Calculated properties

[r²SCAN] Ni3Zn2Si (P4/mmm): modulus of rigidity = 55 GPa, modulus of elasticity = 149 GPa